Simulation summary

| formula | space group | system | method | remark | result |
|---|---|---|---|---|---|
| Sr3Al3Ge2SbO14 | P321, trigonal | Ag on the Sr site, on 1 of 6 sublattice sites | RS-DDH | - | calculated maximum bandgap in the neighbourhood of the Fermi energy 3.717 eV; calculated E_gap (HOMO-LUMO) 2.796 eV; net spin magnetic moment per cell 1 μB; maximum local spin moment 0.479 μB |
| SnH2F2 | P21, monoclinic | Ga on the Sn site, on 1 of 6 sublattice sites | DD-RSH-CAM | doubtful | calculated maximum bandgap in the neighbourhood of the Fermi energy 4.028 eV |
| AgIn3P2Se2 | P-4m2 | Te substituting for P, 1 in 8 | r2SCAN | - | calculated maximum bandgap in the neighbourhood of the Fermi energy 0.244 eV; calculated E_gap (HOMO-LUMO) 0.000 eV |
| ordered Hg0.375Zn0.625S | Pm, monoclinic | - | r2SCAN+rVV10 | - | calculated maximum bandgap in the neighbourhood of the Fermi energy 1.152 eV; calculated E_gap (HOMO-LUMO) 1.152 eV |